First-principles data

MACE-MPA-0 (machine-learned potential) gives rhombohedral TiBiRu$_2$O$_6$ [R3] (remark: doubtful: the cell and its end members may not have kept one structure) a formation energy referenced to the R3c phases of BiRuO$_3$ and TiRuO$_3$ of 56.12 meV atom⁻¹.